Computed values

## zinc telluride (P6$_{2}$22, No. 180)
PBEsol results
m$_{e}$*: 0.05 m_e
experiment: ZnTe (cubic, F-43m): electron mass 0.122 m_e

## ZrO2 (Pca21), -3% biaxial strain in the (001) plane, other dimensions held
r²SCAN+rVV10 results
m$_{e}$*: 1.08 m_e

## Al5NP4 (Imm2), -1.6% uniaxial strain along [010]
PBE results
m$_{e}$*: 0.45 m_e

## CuAu-I GaAlAs$_{2}$, ε$_{biax}$ = -1% in the (001) plane
PBE results
m$_{e}$*: 0.07 m_e

## Ga$_{3}$AlPAs$_{3}$ (R3m, No. 160), ε$_{biax}$ = +2% in the (0001) plane
PBE+D4 results
m$_{e}$*: 0.05 m_e

## BaPbSn$_{2}$O$_{6}$ (P4/mmm, No. 123)
r²SCAN results
m$_{e}$*: 0.25 m_e

## SnGeO$_{4}$ (P2$_{1}$/c, No. 14), ε$_{biax}$ = -0.5% in the (001) plane
revPBE+D3 results
m$_{e}$*: 0.17 m_e

## cubic LaAlO3 (Pm-3m), +0.5% biaxial strain in the (001) plane
PBE+D3(BJ) results
m$_{e}$*: 0.56 m_e

## Pb$_{4}$HgSeTe$_{4}$ (R3m, No. 160)
rev-vdW-DF2 results
m$_{e}$*: 0.22 m_e

## lithium orthotitanate (Cmcm, No. 63), -1% strain applied along the [001] axis
PBE results
remark: doubtful: the k-points may have missed a band edge, or a crossing of bands
m$_{e}$*: 4.72 m_e

## magnesium oxide, ε$_{biax}$ = +2.4% in the (001) plane
PBEsol results
m$_{e}$*: 0.33 m_e

## Al$_{3}$GaSb$_{2}$As$_{2}$ (Fmm2, No. 42), ε$_{biax}$ = +0.8% in the (001) plane
LAK results
m$_{e}$*: 0.17 m_e

## CdSnS$_{2}$ (R3m, No. 160), -0.75% strain applied along the [1$\bar{1}$00] axis
LDA results
remark: doubtful: the gap is so narrow that the bands may be inverted
m$_{e}$*: 0.34 m_e

## ZrSi2O6 (C2), -2% uniaxial strain along [100]
PBE results
m$_{e}$*: 0.60 m_e

## WMoS$_{4}$ (R3m, No. 160), ε$_{biax}$ = -1.2% in the (0001) plane
PBE+D3(BJ) results
m$_{e}$*: 0.53 m_e

## Hf$_{3}$SiO$_{8}$ (C2/m, No. 12)
PBE results
m$_{e}$*: 0.68 m_e

## Sc$_{2}$InAlO$_{6}$ (R3, No. 146)
PBE results
m$_{e}$*: 0.49 m_e

## AlBNAs (P$\bar{6}$m2, No. 187), (0001) in-plane biaxial strain of +1%, no out-of-plane cell relaxation
PBE+D3(BJ) results
m$_{e}$*: 0.26 m_e

## GaAl5As6 (Pmm2), -1.5% biaxial strain in the (001) plane
PBE+D4 results
m$_{e}$*: 0.33 m_e

## Al$_{5}$C$_{3}$N (P6$_{3}$/mmc, No. 194), -2% strain applied along the [0001] axis
MS2 results
m$_{e}$*: 0.34 m_e

## NaCuTa$_{2}$O$_{6}$ (R3, No. 146), P = 2 GPa
AM05 results
m$_{e}$*: 0.59 m_e

## Sc$_{2}$InN$_{3}$ (Immm, No. 71), -3.6% strain applied along the [100] axis
PBE results
m$_{e}$*: 0.40 m_e

## InAl3P2As2 (Pmm2), +3% biaxial strain in the (010) plane
WC results
m$_{e}$*: 0.31 m_e

## monoclinic tungsten trioxide (P2$_{1}$/c, No. 14), +0.8% strain applied along the [001] axis
PBE results
remark: doubtful: the cells may differ in a second way, such as a distortion that only some of them made, so their differences needn't come from the stated change
m$_{e}$*: 0.39 m_e
experiment: unstrained WO3 (P21/c): electron mass 0.9 m_e (298 K, approximate value)